Simulation summary

We ran DFT (r2SCAN) on Sr2CoO4 (P21/c) and found that its net spin moment is 0.0 Bohr magnetons per atom.